compound & case & theory & remark & result \\
\hline
bare NiAl(110) & surface Al atom (bonded to 6 Ni and 2 Al, and to N of the adsorbate; 0.4 Å above the adsorbate-free surface's top heavy atom; one of 2 alike) beside intact adsorbed Zr(NMe2)4, coverage 1.08 per nm² & PBEsol ΔSCF on r²SCAN+rVV10 geometries & its lab check passed, but had no case like this & Al 2p3/2 BE shift from the substrate signal 0.20 eV \\
clean α-Al2O3(0001) & Al atom (in C4H10AlO; bonded to O and C, and to 3 O of the surface) of reacted AlMe2(OiPr) (split into C4H10AlO (on Al and O) and CH3 (on Al)), coverage 0.73 per nm² & HSE06 ΔSCF on r²SCAN+rVV10 geometries & not checked against measurements; other products may be lower & relative Al 2p3/2 binding energy (zero at Al bonded to O and 2 C in gas-phase Me2AlOiPr) 0.52 eV \\
bare RuAl(110) surface & surface Al atom (bonded to 6 Ru and 3 Al, and to Cl of the adsorbate; level with the adsorbate-free surface's top heavy atom; one of 2 alike) beside reacted SiMe2Cl2 (split into C2H6Si (on Ru) and 2 × Cl (on Al and Ru)), coverage 1.00 per nm² & r²SCAN ΔSCF on r²SCAN+rVV10 geometries & its lab check passed, but had no case like this; other products may be lower & Al 2p3/2 BE shift from the substrate signal 0.61 eV; initial-state Al 2p3/2 chemical shift referenced to the substrate signal 0.75 eV; final-state relaxation term in BE(Al 2p3/2) − BE(substrate Al 2p3/2) -0.14 eV \\